Simulation summary

With r2SCAN, we obtain for the substitutional-interstitial Cu-C pair (Cu on the Ru site) in RuAl in Pm-3m (CsCl-type structure, 108-site supercell, separation 4.70 Å, 1 shared host neighbour, C with 2 Al and 4 Ru neighbours) a minimum C-Al distance of 1.93 Å.